First-principles data

Within r2SCAN, rhombohedral zinc orthogermanate in R-3 is found to have an rms vibrational amplitude of zinc along a single axis at T = 298 K of 0.092 Å, an rms vibrational amplitude of germanium along a single axis at T = 298 K of 0.079 Å and an rms vibrational amplitude of oxygen along a single axis at T = 298 K of 0.104 Å.
Within r2SCAN, trigonal dysprosium oxysulfide in P-3m1 (T = 600 K) is found to have a phonon frequency below which 50% of the heat is carried of 70 1/cm and a phonon frequency below which 90% of the heat is carried of 152 1/cm.